compound & space group & method & remark & CeNiAl₄–CeNiSi₄ mixing energy (Cmcm endmembers as reference) [meV/atom] \\
\hline
CeNiAlSi₃ (cerium nickel aluminum silicide) & Cmcm, No. 63 & LDA & doubtful: it includes the strain energy of another functional's geometry & -22.17 \\
CeNiAl₃Si (cerium nickel aluminum silicide) & Cm, No. 8 & r2SCAN & - & -16.18 \\